crystal; space group; system; theory; share of the lattice thermal conductivity that is tunnelling between modes at 300 K by the Boltzmann equation in r2SCAN, with one element's mass changed [%]; share of the heat-carrying phonons' scattering that is by four-phonon collisions at 300 K by the Boltzmann equation in r2SCAN, with one element's mass changed [%]; free path beyond which half of the heat is carried at 300 K by the Boltzmann equation in r2SCAN, with one element's mass changed [nm]; lattice thermal conductivity along a at 300 K by the Boltzmann equation in r2SCAN, with one element's mass changed [W/(m K)]; lattice thermal conductivity along b at 300 K by the Boltzmann equation in r2SCAN, with one element's mass changed [W/(m K)]; lattice thermal conductivity along c at 300 K by the Boltzmann equation in r2SCAN, with one element's mass changed [W/(m K)]
Al1 C1 N1 Si1; Pmn2_1, No. 31; temperature: 300, mass of: Al, mass: 54.0; Boltzmann equation in r2SCAN, with Al's mass set to 54; 0.04; 1.7; 504.4; 205.12; 149.75; 158.26
Ca2SnO4; Pbam; temperature: 300, grain: 20, mass of: Sn, mass: 195.1; Boltzmann equation in r2SCAN, with Sn's mass set to 195.1; 3.07; 5.2; 38.0; 8.02; 7.79; 16.86